AlCa3O (#221), -1% uniaxial deformation along [110]
functional: PBEsol
remark: doubtful: the k-mesh, or the interpolation on it, may be too coarse; without LO-TO splitting
highest optical phonon frequency at Γ: 289 1/cm

PRu2SiY (#107)
functional: HISS
elastic tensor component C33: 296.1 GPa
elastic tensor component C44: 111.6 GPa
Poisson's ratio from the Hill-averaged bulk and shear moduli: 0.229
vL (polycrystal): 6.893 km s⁻¹
transverse elastic wave velocity in the polycrystal: 4.085 km s⁻¹
θD from elastic constants: 538.8 K

Ag2Te4ZnZr (#82)
functional: SevenNet-l3i5 (machine-learned potential)
compression modulus: 37 GPa

AuZnZr2 (#47)
functional: PBEsol
a: 3.084 Å
b-axis length: 4.020 Å
c lattice constant: 5.927 Å
theoretical density: 10.05 g/cm3
mean NN distance: 2.926 Å

Al3CuNi2Y3 (#189)
functional: HSE06
remark: doubtful: it includes the strain energy of another functional's geometry
E_form: -0.6 eV atom⁻¹

Ta3Mg (P4/mmm)
functional: r2SCAN+SOC
computed bandgap: 0.0 eV

tetragonal perovskite potassium niobate, +2% uniaxial deformation along [001]
functional: LDA (VWN)
computed bandgap: 1.5 eV

Na3BiSe4 (I-42m)
functional: HSE06
computed direct band gap: 1.750 eV